La-Pd-Cu compound La5Pd5Cu2 (#12)
functional: DFT (r2SCAN)
net magnetization: 0.00 μB per atom